SbGaSe₂Te, Br_Se (2-fold site) in a sheet, 1/8 substitution / DFT (PBEsol) / substitutional energy: -0.37 eV